| Formula | Symmetry | System | Theory | Result |
|---|---|---|---|---|
| TiCo3 | I4/mmm | (100) surface, 3.6 Å film | SevenNet-0 (machine-learned potential) | surface energy per unit area 2.10 J m⁻² |
| Y4RuIr | C2/c | palladium substitutional on iridium, 1/4 substitution | DFT (r2SCAN) | substitution energy E_sub 0.40 eV |